DFT results

At the PBEsol on HSE06 geometries level, Ni(Ti) in anatase TiO2 (#141) (charge +2, spin 1, about C2 symmetry) (remark: a lower, rearranged state exists) shows a net spin on all the Ni atoms of 0.24 electrons, a net spin on all the O atoms of 1.82 electrons and a net spin on all the Ti atoms of -0.06 electrons.